Q: What does transition-state theory on optB88-vdW//r²SCAN+rVV10 give for the reaction MoOF3* + H2 → MoHOF2* + HF on amorphous Ta<sub>2</sub>O<sub>5</sub> with 4.7 OH per nm² plus the O-MoOF<sub>3</sub>* groups left by O-H* + MoOF<sub>4</sub> → O-MoOF<sub>3</sub>* + HF (cell footprint 1.27 nm², gas pressure set to 10 Pa) (remark: not checked against measurements; an unconfirmed saddle; one patch of a glass that a learned potential made; the precursor's own reaction is doubtful; the slab has a lower form; with estimated vibrations)?
A: The Arrhenius activation energy at 250 °C, relative to the adsorbed state is 1.27 eV, the log k (base 10, k in s⁻¹) for the surface reaction from the adsorbed state at 250 °C is -1.1 and the log10 of the reaction probability per impingement at T = 250 °C is -15.2.

Q: What does transition-state theory on r²SCAN+rVV10 give for the reaction SiH3(NiPr2) → SiH2(NiPr2)* + H* (SiH3(NiPr2) = (diisopropylamino)silane) at a full inhibitor layer of aniline (bound by aniline → C6H6N* + ½ H2; 2.7 per nm²) on bare tungsten(110) (cell footprint 1.48 nm², gas pressure set to 10 Pa) (remark: not checked against measurements; a higher saddle may lie on the way; an unconfirmed saddle; with estimated vibrations)?
A: The Arrhenius activation energy at 250 °C, relative to the adsorbed state is 0.10 eV, the log10 A (s⁻¹), reaction from the adsorbed state, 250 °C is 13.1, the log k (base 10, k in s⁻¹) for the surface reaction from the adsorbed state at 250 °C is 12.1, the log10 of the backward rate constant (s⁻¹) at 250 °C is 10.8 and the log10 of the reaction probability per impingement at T = 250 °C is 0.0.

Task: estimate the transition-state theory on r²SCAN+rVV10 result for the reaction [C4H9S]* + LaCp3 → C5H5* + [C4H9S]La(C5H5)2 (LaCp3 = tris(cyclopentadienyl)lanthanum) at a full inhibitor layer of butanethiol (bound by BuSH → C4H9S* + ½ H2; 5.6 per nm²), less one molecule per cell, on bare TiN(100) (1.78 nm² cell, gas at 10 Pa) (remark: not checked against measurements; from a constrained structure, not a true saddle; the reference layer relaxed to a lower form; the top may be a constrained point on the way into the layer; with estimated vibrations).
Answer: Arrhenius activation energy at 250 °C, relative to the adsorbed state 1.84 eV, log10 A (s⁻¹), reaction from the adsorbed state, 250 °C 13.1, log k (base 10, k in s⁻¹) for the surface reaction from the adsorbed state at 250 °C -4.6 and log10 of the reaction probability per impingement at T = 250 °C -13.9

Task: estimate the transition-state theory on optB88-vdW//r²SCAN+rVV10 result for the reaction O-H* + HfCl4 → O-HfCl3* + HCl at a full inhibitor layer of (dimethylamino)trimethylsilane (bound by SiMe3(NMe2) → SiC3H9* + C2H6N*; 0.7 per nm²) on SiO<sub>2</sub> (amorphous, dried, strained exposed Si, 1.4 free OH/nm²) (cell footprint 1.45 nm², gas pressure set to 10 Pa) (remark: not checked against measurements; one patch of a glass that a learned potential made; the slab has a lower form; with estimated vibrations).
Answer: Arrhenius activation energy at 250 °C, relative to the adsorbed state 0.51 eV, log k (base 10, k in s⁻¹) for the surface reaction from the adsorbed state at 250 °C 8.8, log10 of the backward rate constant (s⁻¹) at 250 °C 9.5 and log10 of the reaction probability per impingement at T = 250 °C -0.2

Q: What does transition-state theory on optB88-vdW//r²SCAN+rVV10 give for the reaction [C4H9S]* + MoO2Cl2 → Cl* + [C4H9S]MoO2Cl at a full inhibitor layer of butanethiol (bound by BuSH → C4H9S* + ½ H2; 6.1 per nm²), less one molecule per cell, on bare copper(111) (cell footprint 1.48 nm², gas pressure set to 10 Pa) (remark: not checked against measurements; from a constrained structure, not a true saddle; the top may be a constrained point on the way into the layer; with estimated vibrations)?
A: The Arrhenius activation energy at 400 °C, relative to the adsorbed state is 0.40 eV.

Q: What does transition-state theory on ωB97M-V//r²SCAN+rVV10 give for the reaction Mo(PhEt)2 → Mo(PhEt)* + PhEt (Mo(PhEt)2 = bis(ethylbenzene)molybdenum) on clean amorphous HfO<sub>2</sub> (cell footprint 1.19 nm², gas pressure set to 10 Pa) (remark: r2SCAN+rVV10 missed its lab check on sticking probabilities; a higher saddle may lie on the way; a lower path may exist; an unconfirmed saddle; an upper limit; crowded by its periodic images; one patch of a glass that a learned potential made)?
A: The Arrhenius activation energy at 250 °C, relative to the adsorbed state is 1.99 eV and the log k (base 10, k in s⁻¹) for the surface reaction from the adsorbed state at 250 °C is -6.5.

Q: What does transition-state theory on r²SCAN+rVV10 give for the reaction TiBr4 → TiBr3* + Br* at a full inhibitor layer of (dimethylamino)trimethylsilane (bound by SiMe3(NMe2) → SiC5H14N* + ½ H2; 1.9 per nm²) on bare ruthenium(0001) (cell footprint 1.57 nm², gas pressure set to 10 Pa) (remark: not checked against measurements; from a constrained structure, not a true saddle; the adsorbed precursor is ionized, so this holds only at about one per cell; the inhibitors move aside, over an unknown barrier; the top may be a constrained point on the way into the layer; with estimated vibrations)?
A: The Arrhenius activation energy at 400 °C, relative to the adsorbed state is 0.17 eV, the log10 A (s⁻¹), reaction from the adsorbed state, 400 °C is 12.8, the log k (base 10, k in s⁻¹) for the surface reaction from the adsorbed state at 400 °C is 11.6 and the log10 of forward reaction events per site per second at 400 °C, disregarding the reverse reaction is 4.0.

Task: estimate the transition-state theory on rev-vdW-DF2//r²SCAN+rVV10 result for the reaction [C4H9S]* + Hf(NMe2)4 → NMe2* + [C4H9S]Hf(NMe2)3 (Hf(NMe2)4 = tetrakis(dimethylamido)hafnium) at a full inhibitor layer of butanethiol (bound by BuSH + OH* → C4H9S* + H2O; 5.8 per nm²), less one molecule per cell, on hydroxylated hexagonal La2O3(0001), with 10.0 OH per nm² (1.20 nm² cell, gas at 10 Pa) (remark: not checked against measurements; from a constrained structure, not a true saddle; other bonds change too; the slab has a lower form; the surface has many forms, and lower ones may exist; with estimated vibrations).
Answer: Arrhenius activation energy at 250 °C, relative to the adsorbed state 4.48 eV, log k (base 10, k in s⁻¹) for the surface reaction from the adsorbed state at 250 °C -35.9 and log10 of the reaction probability per impingement at T = 250 °C -50.1